Simulation summary

crystal & symmetry & functional & hydrogenic donor ionization energy E_D [meV] & a_B* of a hydrogen-like donor [Å] & static permittivity ε_s in the screened Coulomb potential of a point charge \\
\hline
ordered ZnSe0.8S0.2 & No. 160 & r²SCAN & 23.6 & 32.5 & 9.3 \\
Ga2SiS & P-4m2 & r²SCAN & 16.2 & 31.8 & 14.0 \\
CsSmO2 & P63/mmc & r²SCAN & 36.76 & 10.7 & 17.9 \\
K3GaO3 & C2/m & r²SCAN & 151.0 & 6.5 & 8.1 \\
Ag2ZnGeS4 & I-42m & r²SCAN & 30.3 & 25.4 & 9.4 \\
Ba3ZnO4 & No. 167 & r²SCAN & 52.8 & 6.35 & 22.5 \\
AgAlSnS4 & I-4 & r²SCAN & 63.2 & 13.7 & 8.4 \\
Hg2BeTe3 & No. 9 & r2SCAN+rVV10 & 3.3 & 124.8 & 17.3 \\